Crystal  Symmetry  Functional  Mn²⁺ luminescence energy from r2SCAN+U [eV]
scheelite-type CaSeO4  -  r2SCAN+U, scaled to measurement  2.57
CdSrSiS4  Ama2  r2SCAN+U, scaled to measurement  1.91